At the HSE06 hybrid DFT level, Nb2Ta2CN [No. 156] shows a mean density of states in a window of roughly ±0.2 eV centred on E_F of 0.309 states/eV per atom.
At the HSE06+D3 level, TiZr2S3Se3 [No. 146] (+0.5% [11-20] uniaxial strain) shows a mean lateral strain ε_lat of -0.095 %.